crystal; case; theory; remark; result
Ge-Ge bond-breaking attack of OH⁻(aq) on the GeH2F-GeH3 cluster model of germanium; associative attack at 1 molar etchant, with 3 more water molecules included explicitly; LC-ωPBE-D3(BJ)/SMD//B3LYP-D4; "this method missed its lab check; no saddle was found, so a constrained structure stands in for it; in ωB97M-V/SMD it lies below a neighboring minimum, so is no barrier from that side"; Gibbs energy of the first transition state relative to the separated reactants (Ge-O forms, 25 °C) 30.8 kJ/mol
aqueous cleavage of the Si-O bond of Si(OH)2-O in the ring Si(OH)2O(Si(OH)2O)2 (a cluster model of strained SiO2) by water; associative pathway in pure water, 3 extra explicit H2O; ωB97M-V/C-PCM//B3LYP-D4; "this method missed its lab check; in ωB97M-V/SMD it lies below a neighboring minimum, so is no barrier from that side"; Gibbs energy of the first transition state relative to the separated reactants (Si-O forms and 2 H transfers, 25 °C) 82.5 kJ/mol
oxidation of the Ge–Te bond in the GeTe cluster model GeH2(OH)-TeGeH3 by Br2 in aqueous solution; 3 extra explicit H2O, [etchant] = 1 M, multistep oxidation pathway; LC-ωPBE-D3(BJ)/SMD//B3LYP-D4; "this method missed its lab check; in ωB97M-V/SMD it lies below a neighboring minimum, so is no barrier from that side"; Gibbs energy of the first transition state relative to the separated reactants (Te-Br forms, 25 °C) 24.0 kJ/mol
Ge-Ge bond-breaking attack of HF2⁻(aq) on the GeHF2-GeH3 cluster model of germanium; associative attack at 1 molar etchant, with 3 more water molecules included explicitly; PBE0-D3(BJ)/SMD//B3LYP-D4; "this method missed its lab check; no saddle was found, so a constrained structure stands in for it"; Gibbs energy of the first transition state relative to the separated reactants (Ge-F forms and H transfer, 25 °C) 31.4 kJ/mol
the aqueous cleavage of the Ge-H bond of GeF3-H by HF2⁻; 3 further explicit waters, etchant at 1 mol/L, associative path; PBE0-D3(BJ)/SMD//B3LYP-D4; "this method missed its lab check; no saddle was found, so a constrained structure stands in for it; in ωB97M-V/SMD it lies below a neighboring minimum, so is no barrier from that side"; Gibbs energy of the first transition state relative to the separated reactants (Ge-F forms, 25 °C) 33.0 kJ/mol
H3PO4-assisted hydrolysis of the Si–N bond of SiH-NH at a corner of the Si4(NH)6 cage (silicon nitride cluster model, other corners H-terminated) in aqueous solution; associative attack at 1 molar etchant, with 3 more water molecules included explicitly; PBE0-D3(BJ)/SMD//B3LYP-D4; "this method missed its lab check; no saddle was found, so a constrained structure stands in for it"; Gibbs energy of the first transition state relative to the separated reactants (Si-O forms, 25 °C) 2.9 kJ/mol
aqueous Si-Ge oxidation by CH3CO3H (SiGe cluster model: SiH2(OH)-Ge(GeH3)3); 3 extra explicit H2O, [etchant] = 1 M, multistep oxidation pathway; ωB97M-V/C-PCM//B3LYP-D4; "this method missed its lab check; in ωB97M-V/SMD it lies below a neighboring minimum, so is no barrier from that side"; "Gibbs energy of the first transition state relative to the separated reactants (Si-O forms and H transfer, 25 °C) 82.6 kJ/mol; Gibbs energy of the second transition state relative to the separated reactants (2 H transfers, 25 °C) 81.0 kJ/mol"
aqueous cleavage of the Si-O bond of Si(OH)-O at a corner of the cube Si8O12, whose other corners bear H (a cluster model of SiO2) by HF; associative attack at 1 molar etchant, with 3 more water molecules included explicitly; ωB97M-V/C-PCM//B3LYP-D4; "this method missed its lab check; in ωB97M-V/SMD it lies below a neighboring minimum, so is no barrier from that side"; Gibbs energy of the first transition state relative to the separated reactants (Si-F forms, 25 °C) 36.4 kJ/mol
cleavage of the Si–Si bond in the Si cluster model Si(SiH3)2F-SiH3 by aqueous HF2⁻; associative attack at 1 molar etchant, with 3 more water molecules included explicitly; DLPNO-CCSD(T)/CBS//B3LYP-D4 plus ωB97M-V/SMD solvation; "this method missed its lab check; no saddle was found, so a constrained structure stands in for it"; Gibbs energy of the first transition state relative to the separated reactants (Si-F forms, 25 °C) 49.2 kJ/mol
the aqueous cleavage of the Si-F bond of Si(SiH3)3-F (a cluster model of silicon after a halogen's etch) by OH⁻; 1 further explicit water, etchant at 1 mol/L, associative path; ωB97M-V/SMD//B3LYP-D4; "this method missed its lab check; no saddle was found, so a constrained structure stands in for it; with so few waters the separated reactants lie too high, so the etchant seems too reactive"; Gibbs energy of the first transition state relative to the separated reactants (Si-O forms and H transfer, 25 °C) 28.3 kJ/mol
cleavage of the Si–O bond by aqueous F⁻ in the Si(OH)F2-OSiH3 cluster model of SiO2; associative attack at 1 molar etchant, with 3 more water molecules included explicitly; r2SCAN-D4/SMD//B3LYP-D4; "this method missed its lab check; no saddle was found, so a constrained structure stands in for it"; Gibbs energy of the first transition state relative to the separated reactants (Si-F forms, 25 °C) 20.5 kJ/mol
cleavage of the Si–H bond in the SiGe cluster model Si(GeH3)F2–H by HF in aqueous solution; associative attack at 1 molar etchant, with 3 more water molecules included explicitly; DLPNO-CCSD(T)/CBS//B3LYP-D4 plus ωB97M-V/SMD solvation; "this method missed its lab check; in ωB97M-V/SMD it lies below a neighboring minimum, so is no barrier from that side"; Gibbs energy of the first transition state relative to the separated reactants (Si-F forms and H transfer, 25 °C) 32.9 kJ/mol